Computed values

formula  symmetry  case  functional  result
Sr2MgN2  I4/m  -  a learned potential, on slabs that it relaxed and DFT didn't  mean surface energy of the equilibrium shape, from slabs that a learned potential relaxed and DFT didn't 0.70 J/m²; share of the equilibrium shape on its main form of face, from slabs that a learned potential relaxed and DFT didn't 46 %; flatness of the equilibrium shape, from slabs that a learned potential relaxed and DFT didn't 1; elongation of the equilibrium shape, from slabs that a learned potential relaxed and DFT didn't 1.26; sphericity of the equilibrium shape, from slabs that a learned potential relaxed and DFT didn't 0.91
aluminum trifluoride  P-1  -  a learned potential, on slabs that it relaxed and DFT didn't  mean surface energy of the equilibrium shape, from slabs that a learned potential relaxed and DFT didn't 0.76 J/m²; share of the equilibrium shape on its main form of face, from slabs that a learned potential relaxed and DFT didn't 54 %; flatness of the equilibrium shape, from slabs that a learned potential relaxed and DFT didn't 2.08; elongation of the equilibrium shape, from slabs that a learned potential relaxed and DFT didn't 1.14; sphericity of the equilibrium shape, from slabs that a learned potential relaxed and DFT didn't 0.78
SnPdSc2  Fm-3m  -  a learned potential, on slabs that it relaxed and DFT didn't  mean surface energy of the equilibrium shape, from slabs that a learned potential relaxed and DFT didn't 1.18 J/m²; share of the equilibrium shape on its main form of face, from slabs that a learned potential relaxed and DFT didn't 95 %; flatness of the equilibrium shape, from slabs that a learned potential relaxed and DFT didn't 1; elongation of the equilibrium shape, from slabs that a learned potential relaxed and DFT didn't 1; sphericity of the equilibrium shape, from slabs that a learned potential relaxed and DFT didn't 0.91
SnNi2O4  Fd-3m  -  a learned potential, on slabs that it relaxed and DFT didn't  mean surface energy of the equilibrium shape, from slabs that a learned potential relaxed and DFT didn't 1.69 J/m²; share of the equilibrium shape on its main form of face, from slabs that a learned potential relaxed and DFT didn't 49 %; flatness of the equilibrium shape, from slabs that a learned potential relaxed and DFT didn't 1; elongation of the equilibrium shape, from slabs that a learned potential relaxed and DFT didn't 1; sphericity of the equilibrium shape, from slabs that a learned potential relaxed and DFT didn't 0.95
ZnPd5I  P4/mmm  face: (0 0 1)  a learned potential, on slabs that it relaxed and DFT didn't  mean surface energy of the equilibrium shape, from slabs that a learned potential relaxed and DFT didn't 1.11 J/m²; share of the equilibrium shape on its main form of face, from slabs that a learned potential relaxed and DFT didn't 34 %; flatness of the equilibrium shape, from slabs that a learned potential relaxed and DFT didn't 1.6; elongation of the equilibrium shape, from slabs that a learned potential relaxed and DFT didn't 1; sphericity of the equilibrium shape, from slabs that a learned potential relaxed and DFT didn't 0.91; share of the equilibrium shape on {001}, from slabs that a learned potential relaxed and DFT didn't 34 %
RuTa3  Fm-3m  -  a learned potential, on slabs that it relaxed and DFT didn't  mean surface energy of the equilibrium shape, from slabs that a learned potential relaxed and DFT didn't 3.19 J/m²; share of the equilibrium shape on its main form of face, from slabs that a learned potential relaxed and DFT didn't 63 %; flatness of the equilibrium shape, from slabs that a learned potential relaxed and DFT didn't 1; elongation of the equilibrium shape, from slabs that a learned potential relaxed and DFT didn't 1; sphericity of the equilibrium shape, from slabs that a learned potential relaxed and DFT didn't 0.96
CsLiBeGeP4  I-4  face: (0 0 1)  a learned potential, on slabs that it relaxed and DFT didn't  mean surface energy of the equilibrium shape, from slabs that a learned potential relaxed and DFT didn't 0.62 J/m²; share of the equilibrium shape on its main form of face, from slabs that a learned potential relaxed and DFT didn't 61 %; flatness of the equilibrium shape, from slabs that a learned potential relaxed and DFT didn't 1.22; elongation of the equilibrium shape, from slabs that a learned potential relaxed and DFT didn't 1; sphericity of the equilibrium shape, from slabs that a learned potential relaxed and DFT didn't 0.93; share of the equilibrium shape on {001}, from slabs that a learned potential relaxed and DFT didn't 0.00 %
Hg2CrV6  I4/mmm  -  a learned potential, on slabs that it relaxed and DFT didn't  mean surface energy of the equilibrium shape, from slabs that a learned potential relaxed and DFT didn't 1.63 J/m²; share of the equilibrium shape on its main form of face, from slabs that a learned potential relaxed and DFT didn't 49 %; flatness of the equilibrium shape, from slabs that a learned potential relaxed and DFT didn't 1.99; elongation of the equilibrium shape, from slabs that a learned potential relaxed and DFT didn't 1; sphericity of the equilibrium shape, from slabs that a learned potential relaxed and DFT didn't 0.84
YTl3F6  P21/c  -  a learned potential, on slabs that it relaxed and DFT didn't  mean surface energy of the equilibrium shape, from slabs that a learned potential relaxed and DFT didn't 0.22 J/m²; share of the equilibrium shape on its main form of face, from slabs that a learned potential relaxed and DFT didn't 26 %; flatness of the equilibrium shape, from slabs that a learned potential relaxed and DFT didn't 1.02; elongation of the equilibrium shape, from slabs that a learned potential relaxed and DFT didn't 1.04; sphericity of the equilibrium shape, from slabs that a learned potential relaxed and DFT didn't 0.94
Zn2Ag2CsAsTe2  P-4m2  face: (0 0 1)  a learned potential, on slabs that it relaxed and DFT didn't  mean surface energy of the equilibrium shape, from slabs that a learned potential relaxed and DFT didn't 0.40 J/m²; share of the equilibrium shape on its main form of face, from slabs that a learned potential relaxed and DFT didn't 25 %; flatness of the equilibrium shape, from slabs that a learned potential relaxed and DFT didn't 1.23; elongation of the equilibrium shape, from slabs that a learned potential relaxed and DFT didn't 1; sphericity of the equilibrium shape, from slabs that a learned potential relaxed and DFT didn't 0.95; share of the equilibrium shape on {001}, from slabs that a learned potential relaxed and DFT didn't 16 %
V4Al2O13  C2/m  -  a learned potential, on slabs that it relaxed and DFT didn't  mean surface energy of the equilibrium shape, from slabs that a learned potential relaxed and DFT didn't 0.44 J/m²; share of the equilibrium shape on its main form of face, from slabs that a learned potential relaxed and DFT didn't 60 %; flatness of the equilibrium shape, from slabs that a learned potential relaxed and DFT didn't 2.54; elongation of the equilibrium shape, from slabs that a learned potential relaxed and DFT didn't 1.29; sphericity of the equilibrium shape, from slabs that a learned potential relaxed and DFT didn't 0.72
TiTa3S6  P6322  -  a learned potential, on slabs that it relaxed and DFT didn't  mean surface energy of the equilibrium shape, from slabs that a learned potential relaxed and DFT didn't 1.59 J/m²; share of the equilibrium shape on its main form of face, from slabs that a learned potential relaxed and DFT didn't 29 %; flatness of the equilibrium shape, from slabs that a learned potential relaxed and DFT didn't 1.33; elongation of the equilibrium shape, from slabs that a learned potential relaxed and DFT didn't 1; sphericity of the equilibrium shape, from slabs that a learned potential relaxed and DFT didn't 0.95
LiZnTlGeP4  I-4  face: (0 0 1)  a learned potential, on slabs that it relaxed and DFT didn't  mean surface energy of the equilibrium shape, from slabs that a learned potential relaxed and DFT didn't 0.58 J/m²; share of the equilibrium shape on its main form of face, from slabs that a learned potential relaxed and DFT didn't 27 %; flatness of the equilibrium shape, from slabs that a learned potential relaxed and DFT didn't 1.64; elongation of the equilibrium shape, from slabs that a learned potential relaxed and DFT didn't 1; sphericity of the equilibrium shape, from slabs that a learned potential relaxed and DFT didn't 0.93; share of the equilibrium shape on {001}, from slabs that a learned potential relaxed and DFT didn't 27 %
Ti5Cs3O11  P21/m  -  a learned potential, on slabs that it relaxed and DFT didn't  mean surface energy of the equilibrium shape, from slabs that a learned potential relaxed and DFT didn't 0.34 J/m²; share of the equilibrium shape on its main form of face, from slabs that a learned potential relaxed and DFT didn't 64 %; flatness of the equilibrium shape, from slabs that a learned potential relaxed and DFT didn't 3.41; elongation of the equilibrium shape, from slabs that a learned potential relaxed and DFT didn't 1.02; sphericity of the equilibrium shape, from slabs that a learned potential relaxed and DFT didn't 0.68
potassium fluoroberyllate  Pnma  -  a learned potential, on slabs that it relaxed and DFT didn't  mean surface energy of the equilibrium shape, from slabs that a learned potential relaxed and DFT didn't 0.40 J/m²; share of the equilibrium shape on its main form of face, from slabs that a learned potential relaxed and DFT didn't 23 %; flatness of the equilibrium shape, from slabs that a learned potential relaxed and DFT didn't 1.08; elongation of the equilibrium shape, from slabs that a learned potential relaxed and DFT didn't 1; sphericity of the equilibrium shape, from slabs that a learned potential relaxed and DFT didn't 0.95
AlTa3  Pm-3n  -  a learned potential, on slabs that it relaxed and DFT didn't  mean surface energy of the equilibrium shape, from slabs that a learned potential relaxed and DFT didn't 2.52 J/m²; share of the equilibrium shape on its main form of face, from slabs that a learned potential relaxed and DFT didn't 63 %; flatness of the equilibrium shape, from slabs that a learned potential relaxed and DFT didn't 1; elongation of the equilibrium shape, from slabs that a learned potential relaxed and DFT didn't 1; sphericity of the equilibrium shape, from slabs that a learned potential relaxed and DFT didn't 0.98
Hf8PdZn2Tl2  I4/mmm  -  a learned potential, on slabs that it relaxed and DFT didn't  mean surface energy of the equilibrium shape, from slabs that a learned potential relaxed and DFT didn't 1.25 J/m²; share of the equilibrium shape on its main form of face, from slabs that a learned potential relaxed and DFT didn't 51 %; flatness of the equilibrium shape, from slabs that a learned potential relaxed and DFT didn't 2.33; elongation of the equilibrium shape, from slabs that a learned potential relaxed and DFT didn't 1; sphericity of the equilibrium shape, from slabs that a learned potential relaxed and DFT didn't 0.82
KSc4O6  P21/m  -  a learned potential, on slabs that it relaxed and DFT didn't  mean surface energy of the equilibrium shape, from slabs that a learned potential relaxed and DFT didn't 0.58 J/m²; share of the equilibrium shape on its main form of face, from slabs that a learned potential relaxed and DFT didn't 53 %; flatness of the equilibrium shape, from slabs that a learned potential relaxed and DFT didn't 2.82; elongation of the equilibrium shape, from slabs that a learned potential relaxed and DFT didn't 1.04; sphericity of the equilibrium shape, from slabs that a learned potential relaxed and DFT didn't 0.76
AlCu2Tb  Fm-3m  face: (1 0 0)  a learned potential, on slabs that it relaxed and DFT didn't  mean surface energy of the equilibrium shape, from slabs that a learned potential relaxed and DFT didn't 1.56 J/m²; share of the equilibrium shape on its main form of face, from slabs that a learned potential relaxed and DFT didn't 44 %; flatness of the equilibrium shape, from slabs that a learned potential relaxed and DFT didn't 1; elongation of the equilibrium shape, from slabs that a learned potential relaxed and DFT didn't 1; sphericity of the equilibrium shape, from slabs that a learned potential relaxed and DFT didn't 0.97; share of the equilibrium shape on {100}, from slabs that a learned potential relaxed and DFT didn't 13 %
MoCa3O6  R-3  -  a learned potential, on slabs that it relaxed and DFT didn't  mean surface energy of the equilibrium shape, from slabs that a learned potential relaxed and DFT didn't 1.08 J/m²; share of the equilibrium shape on its main form of face, from slabs that a learned potential relaxed and DFT didn't 38 %; flatness of the equilibrium shape, from slabs that a learned potential relaxed and DFT didn't 1; elongation of the equilibrium shape, from slabs that a learned potential relaxed and DFT didn't 1.01; sphericity of the equilibrium shape, from slabs that a learned potential relaxed and DFT didn't 0.95
Sr7Ru12O36(O2)2  P-1  -  a learned potential, on slabs that it relaxed and DFT didn't  mean surface energy of the equilibrium shape, from slabs that a learned potential relaxed and DFT didn't 0.64 J/m²; share of the equilibrium shape on its main form of face, from slabs that a learned potential relaxed and DFT didn't 42 %; flatness of the equilibrium shape, from slabs that a learned potential relaxed and DFT didn't 1.99; elongation of the equilibrium shape, from slabs that a learned potential relaxed and DFT didn't 1.04; sphericity of the equilibrium shape, from slabs that a learned potential relaxed and DFT didn't 0.85
calcium metaborate-I  -  -  a learned potential, on slabs that it relaxed and DFT didn't  mean surface energy of the equilibrium shape, from slabs that a learned potential relaxed and DFT didn't 0.78 J/m²; share of the equilibrium shape on its main form of face, from slabs that a learned potential relaxed and DFT didn't 33 %; flatness of the equilibrium shape, from slabs that a learned potential relaxed and DFT didn't 1.63; elongation of the equilibrium shape, from slabs that a learned potential relaxed and DFT didn't 1.15; sphericity of the equilibrium shape, from slabs that a learned potential relaxed and DFT didn't 0.87
Hg3Mg5  P63/mcm  face: (0 0 1)  a learned potential, on slabs that it relaxed and DFT didn't  mean surface energy of the equilibrium shape, from slabs that a learned potential relaxed and DFT didn't 0.86 J/m²; share of the equilibrium shape on its main form of face, from slabs that a learned potential relaxed and DFT didn't 24 %; flatness of the equilibrium shape, from slabs that a learned potential relaxed and DFT didn't 1.21; elongation of the equilibrium shape, from slabs that a learned potential relaxed and DFT didn't 1; sphericity of the equilibrium shape, from slabs that a learned potential relaxed and DFT didn't 0.97; share of the equilibrium shape on {001}, from slabs that a learned potential relaxed and DFT didn't 0.00 %
CaRhO3  Pnma  -  a learned potential, on slabs that it relaxed and DFT didn't  mean surface energy of the equilibrium shape, from slabs that a learned potential relaxed and DFT didn't 1.55 J/m²; share of the equilibrium shape on its main form of face, from slabs that a learned potential relaxed and DFT didn't 23 %; flatness of the equilibrium shape, from slabs that a learned potential relaxed and DFT didn't 1.12; elongation of the equilibrium shape, from slabs that a learned potential relaxed and DFT didn't 1.16; sphericity of the equilibrium shape, from slabs that a learned potential relaxed and DFT didn't 0.95